{"compound": "deprotonation of [MoCl(OH)3(H2O)2] to [MoCl(OH)4(H2O)]⁻ and H⁺ in aqueous solution", "method": "ωB97M-V/SMD//B3LYP-D4 with no outer waters and a literature proton hydration energy", "remark": "this method missed its lab check; the method's mean absolute error on like measurements is 4.1 log units", "pKa at 25 °C": 5.1, "standard Gibbs energy of reaction at 25 °C [kJ/mol]": 29.3}
{"compound": "reaction CoCp(CO)2* + H* → Co(CO)2* + CpH* on Si-terminated CoSi2(111)", "method": "harmonic transition-state theory on RPBE//rev-vdW-DF2", "remark": "DFT didn't follow the whole path", "log10 of the forward rate constant in s⁻¹ (200 °C, per site at unit coverages)": -2.1, "log10 of the forward rate constant in s⁻¹ (300 °C, per site at unit coverages)": 0.5, "log10 of the forward rate constant in s⁻¹ (400 °C, per site at unit coverages)": 2.4, "log10 of the backward rate constant in s⁻¹ (300 °C, per site at unit coverages)": -5.5}
{"compound": "Mo/o-Hf0.5Zr0.5O2/Mo stack in short circuit ((001)-oriented Pca2_1 film, (110)-oriented metal)", "system": "8 cation planes thick, ordered alloy, bcc Mo strained to fit the film, abrupt single-domain model, polarization counted from cubic fluorite, with Ta in place of all the outermost cations and 1/2 O added for each outermost cation at its top interface", "method": "PBEsol on r²SCAN+rVV10 geometries", "remark": "not checked against measurements", "difference between the polarities in the two interfaces' mean electron barrier (polarized up minus down) [eV]": -0.28, "energy difference between the polarities (polarized up minus down) [J/m²]": -0.44}
{"compound": "non-crystalline InGaZnO4", "system": "Ga atom (bonded to 5 O; 3.67 Å from the defect) at an O vacancy holding one H (charge -1; as H on metal; the missing O was bonded to 3 In and 1 Zn; nearest metals In at 2.1 Å, Zn at 2.3 Å, In at 2.5 Å, In at 2.8 Å and Ga at 3.0 Å)", "method": "DFT-r2SCAN", "remark": "such values missed their lab check; a learned potential made the glass; it may ionize in a larger cell; metals trap two of the electrons, and in HSE06 such forms are almost never as stable as charge +1; includes a lasting rearrangement of the glass", "quadrupole coupling C_Q of ⁷¹Ga [MHz]": -24.4, "field-gradient asymmetry η": 0.69}
{"compound": "single palladium adatom on suspended monolayer GaS without defects", "method": "r²SCAN+rVV10", "remark": "not checked against measurements; a trap on the path costs more to leave", "barrier to pass through the sheet from where it lands [eV]": 0.42}
{"compound": "isolated neutral Y–Tl diatomic system", "system": "lowest-lying state found, measured from the free-atom dissociation limit", "method": "scalar-relativistic ωB97M-V", "remark": "not checked against measurements; lacks spin-orbit coupling, which matters here", "interaction energy (1.1 Å apart) [eV]": 180.3, "interaction energy (1.2 Å apart) [eV]": 120.1, "interaction energy (1.3 Å apart) [eV]": 81.42, "interaction energy (1.4 Å apart) [eV]": 55.89, "interaction energy (1.5 Å apart) [eV]": 38.66, "interaction energy (1.6 Å apart) [eV]": 26.82}
{"compound": "wurtzite AlN with Hf on 6.25% of the cation sites and compensating vacancies on 2.08% of the cation sites", "system": "(0001) film at -3% biaxial strain, one quasi-random Al44Hf3N48 cell", "method": "DFT-PBEsol", "remark": "the same calculation in r2SCAN+rVV10 missed its lab check", "electromechanical coupling kt² [%]": 3.7}
{"compound": "third intermediate in the aqueous cleavage of the Si-N bond of Si(NH2)2F-NHSiH3 (a cluster model of silicon nitride) by water", "system": "6 further explicit waters, in pure water, associative path; at this point: adduct", "method": "B3LYP-D4/C-PCM", "Si-N distance (bond to the leaving group) [Å]": 1.731, "Si-O distance (new bond) [Å]": 1.684, "angle between the new bond and the bond to the leaving group [degrees]": 118}
{"compound": "the reaction H2O* + O* → 2 OH* on Si-terminated MnP-type RhSi(011) (axes b < a < c)", "method": "rev-vdW-DF2", "remark": "the barrier may be too low, as DFT didn't follow the whole path", "O-H distance in the transition state (breaking bond) [Å]": 1.27, "H-O distance in the transition state (forming bond) [Å]": 1.18, "magnitude of the transition state's imaginary frequency (rigid slab) [cm-1]": 654, "net Bader charge on the adsorbate in the transition state [e]": -1.36}
{"compound": "gaseous IrO2F⁺", "system": "doublet, cation of: fluorodioxoiridium", "method": "ωB97X-D3(BJ)", "Hirshfeld charge on the Ir atom [e]": 1.02, "least positive Hirshfeld charge on one O atom [e]": 0.00, "most positive Hirshfeld charge on one O atom [e]": 0.02, "Hirshfeld charge on the F atom [e]": -0.04, "Hirshfeld spin population on the Ir atom": 0.47, "lowest Hirshfeld spin population on one O atom": -0.01}
{"compound": "bond-breaking step that turns adsorbed Al(CH3)3Cl into adsorbed Al(CH3)3 plus chlorine adatom on Al/Sc-terminated Al3Sc(111)", "method": "harmonic transition-state theory on r²SCAN+rVV10//rev-vdW-DF2", "remark": "the same calculation in rev-vdW-DF2 missed its lab check on barriers; an adsorbate has partly split; the path may rise further; only an estimate, as no saddle converged", "log10 of the forward rate constant in s⁻¹ (200 °C)": 10.7, "log10 of the forward rate constant in s⁻¹ (300 °C)": 10.9, "log10 of the forward rate constant in s⁻¹ (400 °C)": 11.0}
{"compound": "gas-phase reaction SnH3(NCO) → SnH2 + HNCO", "method": "r²SCAN-D4//PBE0-D3(BJ)", "remark": "not checked against measurements", "reaction enthalpy at 298 K [kJ/mol]": 126.4}
{"compound": "bare W(110) surface", "system": "Mo(C6H6)2 adsorbed on a full inhibitor layer of acetic acid (bound by AcOH → C2H3O2* + ½ H2; 7.4 per nm²), at a gas pressure of 10 Pa, in a 1.48 nm² simulation cell", "method": "transition-state theory on optB88-vdW//r²SCAN+rVV10", "remark": "not checked against measurements; a structure isn't fully relaxed; with estimated vibrations", "log10 of the equilibrium fractional coverage by the intact molecule, ignoring reactions (250 °C)": -8.3}
{"compound": "SiOCN glass (H atomic fraction 11%, model stoichiometry Si40O40N18C10H14)", "system": "one HF molecule, most favorable site in one cell, center to nearest glass atom 2.18 Å before insertion, shortest contact after insertion 1.50 Å for H–O", "method": "rev-vdW-DF2 on r²SCAN+rVV10 geometries", "remark": "not checked against measurements; the glass is a bond-switching model; for the intact gas, which may also react with the glass", "solution energy (from the free gas, negative if bound) [eV]": -0.72}
{"compound": "hydrogenated amorphous carbon (a-C:H) with 36% H (modelled as C96H54)", "system": "one NH3 molecule", "method": "PBE0-D3(BJ) on r²SCAN+rVV10 geometries", "remark": "not checked against measurements; the glass is a bond-switching model; for the intact gas, which may also react with the glass", "solution energy at the lowest site (from the free gas, negative if bound, median over 5 cells) [eV]": -0.41}
{"compound": "CpH adsorbed on bare Ru(0001)", "system": "adsorbed as the whole molecule, 0.99 per square nanometre", "method": "vdW-DF2", "remark": "the same calculation in r2SCAN+rVV10 missed its lab check", "adsorption energy (negative if bound) [eV]": -1.00}